Calculations on CuGeAsS (space group R3m) (start: HSE06) with GW (G₀W₀@HSE06) yield a theoretical band-gap energy of 0.07 eV.
Calculations on AuCu2Y4Sb8 (space group I-42m) with r2SCAN+rVV10 yield a theoretical band-gap energy of 0.00 eV.